Compound  Symmetry  Case  Theory  Remark  Result
(11-20)-oriented trigonal Ca2SnTe3 surface  No. 164  d_slab = 11.1 Å  HISS  -  ionisation energy 4.49 eV
SrY4Rh5  P4/mmm  (110) surface, 9.6 Å film  DFT-r2SCAN  -  specific surface energy 1.26 J m-2
SbSeCl  -  substitutional Br impurity at the Cl site (BrCl) in a sheet, 1 out of 12  MS1  doubtful  E_vac − E_CBM 4.42 eV
ScAgGa  Immm  (100) surface, 4.5 Å film  DFT-r2SCAN  -  specific surface energy 1.29 J m-2
tetragonal PbFAt  No. 129  two-dimensional structure, layer number N = 1  r²SCAN+rVV10  -  E_vac − E_CBM 4.11 eV
WPtAu  P4/nmm  (100) surface, 4.2 Å film  DFT-PBEsol  -  specific surface energy 2.43 J m-2
Ba3SrCa2  P4/mmm  -  WC  -  mean density of states in a window of roughly ±0.2 eV centred on EF 1.374 states/eV per atom; second-order elastic constant C12 11.41 GPa; second-order elastic constant C13 11.47 GPa
orthorhombic VMo2TaS8  No. 44  neutral antisite Ta on the Mo sublattice (Ta_Mo), 24-atom host supercell, chemical potentials taken from the elemental phases  SevenNet-l3i5 (machine-learned potential)  doubtful: it includes the strain energy of another functional's geometry  defect formation energy -0.42 eV
(11-20)-oriented rhombohedral Ni3CuAl3 surface  No. 160  d_slab = 6.7 Å  DFT (LDA)  -  calculated band-gap energy 0.00 eV
(10-10)-oriented hexagonal CeSn surface  No. 194  d_slab = 3.8 Å  DFT-r2SCAN  -  specific surface energy 0.75 J m-2
Ta4Rh5In  P4/mmm  (110) surface, 8.1 Å film  TM  -  E_vac − EF 4.53 eV
tetragonal LaScZn2  No. 123  neutral O interstitial defect (O_i), 32 atoms/cell  DFT (LDA)  -  mean density of states in a window of roughly ±0.4 eV centred on EF 0.873 states/eV per atom
orthorhombic cesium calcium bromide (CsCaBr3)  No. 63  (100) surface plane, d_slab = 8.6 Å  DFT-r2SCAN  -  mean NN distance 2.931 Å; distance between the top and bottom atomic planes of the slab 7.293 Å; shortest interatomic distance 2.710 Å
MgScHfFe  P4mm  (110) surface, 6.5 Å film  mTASK  doubtful  mean density of states in a window of roughly ±0.2 eV centred on EF 0.768 states/eV per atom
Cs4O5At  I4  F substituting for O (site 2 of 2), 1 in 15  DFT (LDA)  doubtful: it includes the strain energy of another functional's geometry  substitutional energy -3.46 eV
hexagonal AgAl  No. 176  -  DFT-PBEsol  doubtful  mean density of states in a window of roughly ±0.4 eV centred on EF 0.201 states/eV per atom